Simulation summary

[DFT-PBEsol] RhCo3 intermetallic [Cmmm]: magnetic moment per atom = 1.44 μB per atom
[DFT (r2SCAN)] ordered Ga0.5Al0.5N [P3m1]: calculated lowest direct band-gap energy E_dir = 2.880 eV